Calculated properties

GGA-PBEsol predicts that BaSrMnZn2As2O2 (I4mm) (ε_biax = +0.5% in the (001) plane) has a volume of 17.9 Å3/atom. PET-OMat-S (machine-learned potential) predicts that NiGeO2 (P1) has a volume of 12.8 Å3/atom. GGA-PBEsol predicts that Cs2PdS2 (Cmc21) (ε_biax = -1.2% in the (100) plane) has a volume of 28.3 Å3/atom. PET-OMat-S (machine-learned potential) predicts that Cu2AuSn (P4/mmm) has a volume of 16.2 Å3/atom.